- CdAl2CGe [P3m1], on the lattice of ZnAl2CGe: PBEsol density of states N(E) averaged over approximately EF ± 0.2 eV 0.472 states/eV per atom